DFT results

According to SCAN, Bi4Ce3Pd3 (No. 220) has an energy of formation of -0.89 eV/atom.